First-principles data

| Compound | Space group | System | Theory | Remark | Formation energy from the elements [eV per atom] | experimental value |
|---|---|---|---|---|---|---|
| TiNbN2 | Pmm2, no. 25 | - | rSCAN | - | -1.49 | - |
| ordered Ba0.5Ca0.5TiO3 | Pmm2, no. 25 | - | SevenNet-0 (machine-learned potential) | - | -3.12 | - |
| TaWC | P3m1 | - | DFT (PBEsol) | - | -0.39 | - |
| TiTaNb2Ir8 | R3m, no. 160 | - | r2SCAN meta-GGA | - | -0.31 | - |
| GaB2P3 | I-4m2 | - | DFT-LDA | - | -0.23 | - |
| Ba2RuTaO6 | P4/mmm | - | DFT (PBE) | - | -2.63 | - |
| KAg2PS4 | I-42m, no. 121 | - | PET-OMAD-S (machine-learned potential) | - | -0.50 | - |
| CuFeGe2O6 | C222 | - | PBE+U | - | -1.67 | - |
| ordered Al2Se1.5Te1.5 | P2/m, no. 10 | - | DFT-LDA | - | -0.57 | - |
| ordered Hg0.5Zn0.5In2O4 | F-43m, no. 216 | - | vdW-DF-cx | doubtful: it includes the strain energy of another functional's geometry | -1.51 | - |
| WPtS4 | P2/m, no. 10 | - | DFT-LDA | - | -0.55 | - |
| Ti4In2SiO | P-3m1, no. 164 | - | MACE-MPA-0 (machine-learned potential) | - | -0.79 | - |
| Sn2GeGa | Cm, no. 8 | - | DFT (PBEsol) | - | 0.04 | - |
| V3Ga | Cmmm, no. 65 | - | SevenNet-0 (machine-learned potential) | - | -0.08 | - |
| Na2LiCrF7 | Ima2, no. 46 | - | PBE+U | - | -2.92 | - |
| ordered Sn0.75Ge0.25O2 | Cmmm, no. 65 | - | WC | doubtful: it includes the strain energy of another functional's geometry | -1.71 | - |
| LaScO3 | P3m1, no. 156 | - | DFT (PBE) | doubtful: it includes the strain energy of another functional's geometry | -3.25 | - |
| Hf3N4 | I-43d | - | rVV10 | doubtful: it includes the strain energy of another functional's geometry | -1.57 | - |
| phenacite-type Ge3N4 | - | P63 starting geometry | DFT (PBEsol) | - | -0.19 | Ge3N4 (phase not stated): formation enthalpy -63 kJ/mol |
| InGa2NSb2 | I-4m2, no. 119 | - | DFT (PBEsol) | - | 0.19 | - |
| OsIrSe4 | P2/m | - | r2SCAN meta-GGA | doubtful: it includes the strain energy of another functional's geometry | -0.12 | - |
| ordered Sn0.5Si0.5S2 | F-43m, no. 216 | - | revPBE | - | 0.16 | - |
| SnGe | F-43m | - | PET-MAD-S 1.6 (machine-learned potential) | - | 0.02 | - |
| GaAl2P3 | Cc, no. 9 | - | PET-OMAD-S (machine-learned potential) | - | -0.51 | - |